DFT results

When 4H-SiC (P63mc) with Mg on 2.78% of the Si sites (1.3×10²¹ cm⁻³) (periodic array of neutral dopants, site beside 4 C (quasi-cubic), at the undoped r2SCAN lattice, site symmetry 3m, no spin-orbit coupling) is calculated with TASK on r²SCAN geometries (remark: not checked against measurements; another form is close in energy, and other methods may prefer it), the magnetic moment per dopant is 2 μB, the magnetic moment on Mg is 0.05 μB and the magnetic moment on Mg's neighbors is 0.76 μB.
We ran r2SCAN on SiGe (F-43m) with Mn on 6.25% of the Ge sites (1.5×10²¹ cm⁻³) (ordered alloy, periodic array of neutral dopants, at the undoped r2SCAN lattice, no spin-orbit coupling) (remark: not checked against measurements; its carriers are neither clearly free nor bound) and found that its magnetic moment per dopant is 3 μB, its magnetic moment on Mn is 3.49 μB and its magnetic moment on Mn's neighbors is -0.33 μB.
When heavily indium-doped 4H-SiC (P6_3mc) with 0.781% carbon-site substitution (3.8×10²⁰ cm⁻³) (periodic array of neutral dopants, site beside 4 Si (hexagonal), at the undoped r2SCAN lattice, site symmetry 3m, no spin-orbit coupling) is calculated with r2SCAN (remark: not checked against measurements; another form is close in energy, and other methods may prefer it), the magnetic moment per dopant is 0.99 μB, the magnetic moment on In is 0.22 μB and the magnetic moment on In's neighbors is 0.18 μB.
When cubic BN (F-43m) with Mg/(Mg+B) = 1.56% (1.3×10²¹ cm⁻³) (periodic array of neutral dopants, at the undoped r2SCAN lattice, no spin-orbit coupling) is calculated with TASK on r²SCAN geometries (remark: not checked against measurements; its carriers are neither clearly free nor bound), the magnetic moment per dopant is 0.94 μB, the magnetic moment on Mg is 0.02 μB and the magnetic moment on Mg's neighbors is 0.34 μB.
We ran LAK on r²SCAN+rVV10 geometries on hexagonal WSe$_2$ (2H, P63/mmc) with 6.25% Cl occupancy of the Se site (2.0×10²¹ Cl atoms/cm³) (bulk layered crystal, periodic array of neutral dopants, at the undoped r2SCAN+rVV10 lattice, no spin-orbit coupling) (remark: not checked against measurements) and found that its magnetic moment per dopant is 0.94 μB, its magnetic moment on Cl is 0.03 μB and its magnetic moment on Cl's neighbors is 1.02 μB.